Simulation summary

[SevenNet-0 (machine-learned potential)] intermetallic Rh₂PtAl₃ [P4/mmm]: volume per atom = 13.9 Å3/atom